DFT results

[HSE06] CuCsS4 [No. 19], interstitial H (H_i): transition level above valence band (+1/0) = 0.74 eV, transition level below conduction band (+1/0) = 2.11 eV, transition level above valence band (0/-1) = 1.07 eV, transition level below conduction band (0/-1) = 1.77 eV
[r2SCAN] C15 Co2Sc(100) surface, terminated by a half layer of Co, with Sc beneath: work function = 3.67 eV
[r2SCAN with HSE06 band edges] AuOF [No. 148], Cl replacing F (ClF), in equilibrium with the phases into which the crystal would decompose: formation energy with Fermi level at valence band top (charge +1) = 0.36 eV, formation energy with Fermi level at valence band top (charge 0) = 0.64 eV
[r2SCAN+rVV10 with HSE06 band edges] cubic AlSb, interstitial Al (Al_i), in the growth that favours it most: formation energy with Fermi level in mid gap = 2.18 eV
[HSE06] Cd2OS(010) surface [No. 8], Cd2OS-terminated, with Cd2OS beneath, from the bulk band edges: ionization potential = 6.38 eV
[r2SCAN with HSE06 band edges] MgB2C2 [No. 64], Al replacing C (AlC), site 16g at 0.12 0.17 0.22, in the growth that favours it most (remark: further charges may be stable): formation energy with Fermi level in mid gap = 5.30 eV
[r2SCAN] RuSnTe [No. 14]: formation energy = -0.26 eV per atom
[r2SCAN] NiTaGe(100) surface [No. 62], Ta-terminated, with Ni beneath: surface energy = 2.44 J/m²
[r2SCAN] WAs2(001) surface [No. 12], As-terminated, with W beneath: tensile surface stress averaged over directions = 2.0 N/m
[r2SCAN] Ga3Zr2(010) surface [No. 43], Zr-terminated, with Ga beneath: work function = 3.08 eV
[DD-RSH-CAM] LiGeBO4 [No. 82], Mn replacing Li (MnLi): transition level above valence band (+4/+2) = 0.03 eV, transition level below conduction band (+4/+2) = 9.24 eV, transition level above valence band (+2/+1) = 1.80 eV, transition level below conduction band (+2/+1) = 7.46 eV, transition level above valence band (+1/-1) = 7.10 eV, transition level below conduction band (+1/-1) = 2.17 eV
[r2SCAN] FeScC2(111) surface [No. 129], C-terminated, with ScC beneath: surface energy = 1.59 J/m²
[r2SCAN with HSE06 band edges] CdMgSi2P4 [No. 82], Mg vacancy defect (VMg), in the growth that favours it most: formation energy with Fermi level in mid gap = 2.13 eV
[HSE06] GaInCu2Te4(110) surface [No. 82], CuInTe2-terminated, with Te beneath, from the bulk band edges: electron affinity = 3.93 eV
[r2SCAN with HSE06 band edges] ordered CaSe0.2S0.8 [No. 12], interstitial Se (Se_i): unpaired electrons (charge +2) = 0.00, unpaired electrons (charge +1) = 1, unpaired electrons (charge 0) = 0.00
[r2SCAN] Rb2AgS3C3N3(010) surface [No. 14], Rb-terminated, with N beneath: surface energy = 0.22 J/m²